Simulation summary

Calculations on ScP2 (P6/mmm) with GGA-PBEsol yield a density of states within about 0.2 eV of the Fermi energy of 0.484 states/eV per atom, an average Fermi velocity of 8.121 10⁵ m/s, an intraband plasma frequency ωp (isotropic average) of 7.606 eV, a basal-plane Drude plasma energy ħω_p of 8.498 eV, a ħω_p,c of 5.397 eV and a product of resistivity and electron mean free path, averaged over directions of 7.682 10⁻¹⁶ Ω m².